{"compound": "a-Ge₃₆Si₂₇Te₃₇", "method": "r²SCAN+rVV10", "remark": "a learned potential made the glass", "density ρ [g/cm3]": 4.765, "Young's modulus (Y) [GPa]": 42.8, "average coordination number Z": 3.25, "mean nearest-neighbour bond distance [Å]": 2.530, "energy of formation [eV atom⁻¹]": 0.0995}
{"compound": "amorphous 37In₂O₃-39.7ZnO-15.1WO₃-8.2SnO₂ (mol%)", "method": "r²SCAN", "remark": "a learned potential made the glass", "dielectric constant κ (static)": 16.2}
{"compound": "a-Al₀.₇₉Hf₀.₂₁O₀.₇₀₅N₀.₆", "method": "r²SCAN", "remark": "a learned potential made the glass", "dielectric constant κ (static)": 12.6}
{"compound": "amorphous 56SiO₂-44CaO (mol%)", "method": "r²SCAN", "remark": "a learned potential made the glass", "dielectric constant κ (static)": 7.51}
{"compound": "amorphous In51Ga31Sn18 oxide", "method": "r²SCAN+rVV10", "remark": "a learned potential made the glass", "density ρ [g/cm3]": 6.372, "Young's modulus (Y) [GPa]": 113, "average number of nearest neighbors per cation": 5.36, "mean nearest-neighbour bond distance [Å]": 2.068, "energy of formation [eV atom⁻¹]": -1.84}
{"compound": "a-Sb₄₀Se₅₀Te₁₀", "method": "r²SCAN+rVV10", "remark": "a learned potential made the glass", "density ρ [g/cm3]": 5.316, "Young's modulus (Y) [GPa]": 18.8, "mean nearest-neighbour bond distance [Å]": 2.687, "energy of formation [eV atom⁻¹]": -0.164}
{"compound": "amorphous Ge45Si8Se28S19", "method": "r²SCAN with HSE06's shift", "remark": "a learned potential made the glass", "n at 1550 nm": 3.707}
{"compound": "a-Ge₂₄Se₇₆", "method": "r²SCAN+D3", "remark": "a learned potential made the glass", "ΔEf [eV atom⁻¹]": -0.128}
{"compound": "amorphous 53SiO₂-30CaO-17SrO (mol%)", "method": "r²SCAN with HSE06's shift", "remark": "a learned potential made the glass", "calculated optical band gap (Tauc) [eV]": 6.15, "n at 633 nm": 1.626}
{"compound": "a-Ge₄₀Si₂₁Se₃₉", "method": "r²SCAN with HSE06's shift", "remark": "a learned potential made the glass", "n at 1550 nm": 3.386}
{"compound": "amorphous 43.8ZrO₂-26HfO₂-26TiO₂-4.2Ta₂O₅ (mol%)", "method": "r²SCAN+rVV10", "remark": "a learned potential made the glass", "density ρ [g/cm3]": 6.254, "Young's modulus (Y) [GPa]": 132, "average number of nearest neighbors per cation": 6.24, "mean nearest-neighbour bond distance [Å]": 2.074, "energy of formation [eV atom⁻¹]": -3.53}
{"compound": "amorphous 81.7SiO₂-7.1La₂O₃-5.9Al₂O₃-5.3P₂O₅ (mol%)", "method": "r²SCAN", "remark": "a learned potential made the glass", "dielectric constant κ (static)": 5.74}
{"compound": "amorphous 51SnO₂-49ZnO (mol%)", "method": "r²SCAN", "remark": "a learned potential made the glass", "dielectric constant κ (static)": 13.6}
{"compound": "amorphous Fe₇₈B₁₃Mo₉ alloy", "method": "r²SCAN", "remark": "a learned potential made the glass", "density ρ [g/cm3]": 7.760, "average coordination number Z": 12.3, "mean nearest-neighbour bond distance [Å]": 2.539, "energy of formation [eV atom⁻¹]": 0.127}
{"compound": "amorphous 35.2Al₂O₃-24.8B₂O₃-27.2CaO-12.8SiO₂ (mol%)", "method": "r²SCAN+rVV10", "remark": "a learned potential made the glass", "density ρ [g/cm3]": 2.621, "Young's modulus (Y) [GPa]": 77.7, "average number of nearest neighbors per cation": 4.31, "mean nearest-neighbour bond distance [Å]": 1.845, "energy of formation [eV atom⁻¹]": -3.03}
{"compound": "amorphous 43.7SiO₂-41.4ZrO₂-14.9La₂O₃ (mol%)", "method": "r²SCAN", "remark": "a learned potential made the glass", "dielectric constant κ (static)": 15.3}
{"compound": "amorphous 39.7SnO₂-19.2In₂O₃-17.8Ga₂O₃-23.3SiO₂ (mol%)", "method": "r²SCAN with HSE06's shift", "remark": "a learned potential made the glass", "n at 633 nm": 1.911}
{"compound": "a-As₁₂Ge₅Se₅₆.₄S₂₆.₆", "method": "HSE06", "remark": "a learned potential made the glass", "calculated Eg excluding tail states [eV]": 2.38}
{"compound": "amorphous Co₃₈Ni₃₂B₃₀ alloy", "method": "r²SCAN", "remark": "a learned potential made the glass", "density ρ [g/cm3]": 8.046, "average coordination number Z": 11.8, "mean nearest-neighbour bond distance [Å]": 2.335, "energy of formation [eV atom⁻¹]": -0.0476}
{"compound": "amorphous Sb49As9Se42", "method": "r²SCAN with HSE06's shift", "remark": "a learned potential made the glass", "n at 1550 nm": 4.054}
{"compound": "amorphous 55ZrO₂-39.2HfO₂-5.8Sc₂O₃ (mol%)", "method": "r²SCAN", "remark": "a learned potential made the glass", "dielectric constant κ (static)": 21.6}
{"compound": "amorphous 77Y₂O₃-14.2SiO₂-8.8TiO₂ (mol%)", "method": "r²SCAN", "remark": "a learned potential made the glass", "dielectric constant κ (static)": 17.1}
{"compound": "a-Si₀.₆₇Al₀.₃₃O₀.₆₃₁N₀.₈₀₃", "method": "r²SCAN with HSE06's shift", "remark": "a learned potential made the glass", "calculated optical band gap (Tauc) [eV]": 5.05, "n at 633 nm": 1.845}
{"compound": "a-Si₀.₈₆B₀.₁₄O₁.₇₈₉N₀.₀₉₄", "method": "r²SCAN+rVV10", "remark": "a learned potential made the glass", "density ρ [g/cm3]": 2.248, "Young's modulus (Y) [GPa]": 70.5, "average number of nearest neighbors per cation": 3.84, "mean nearest-neighbour bond distance [Å]": 1.601, "energy of formation [eV atom⁻¹]": -2.80}